Calculated properties

According to RPBE, Ca3Mg4In4(121) surface (Immm) has an OH adsorption energy using the revised PBE functional of Hammer, Hansen and Nørskov of -1.74 eV, a RPBE ΔE_ads(*Cl) of -2.12 eV and a RPBE ΔΔE_ads (Cl − OH) of -0.382 eV. According to r²SCAN+rVV10, Y3In (P6_3/mmc) has a maximum local magnetic moment of 0.38 Bohr magnetons, a saturation magnetic polarisation J_s of 0.18 T, a magnitude of the spin polarisation of the Fermi-level density of states of 61 % and a FM stabilisation energy against the most favourable competing order of 12 meV per magnetic atom.